First-principles data

Within HSE06-D3(BJ) on r2SCAN+rVV10 geometries, the GaSe-type In2SeTe bilayer (upper layer Se-In-In-Te, lower layer Te-In-In-Se, from the bottom) sliding from AbbA BccB to AbbA CaaC stacking (stacking listed bottom to top, anions in uppercase) (remark: not checked against measurements) is found to have a change in the electrostatic potential step (vacuum above minus below) of -55.2 mV and a switchable 2D polarization (half the magnitude of the change in the vertical dipole per area) of 0.244 pC/m.